First-principles data

a-InGaZnO4 (cooling rate 3 K/ps), In atom (bonded to 5 O and 1 H; to 6 O without the defect; 1.87 Å from the defect) at an O vacancy holding one H (charge -1; as H on metal; the missing O was bonded to 1 In, 1 Ga and 2 Zn; nearest metals Zn at 1.6 Å, Zn at 1.9 Å, Ga at 2.2 Å, In at 2.6 Å and Ga at 3.0 Å)
functional: HSE06 on r2SCAN geometries
remark: such values missed their lab check, which had only other elements; a learned potential made the glass; metals trap two of the electrons, and in HSE06 such forms are almost never as stable as charge +1
¹¹⁵In quadrupole coupling C_Q (eQV_zz/h): -366 MHz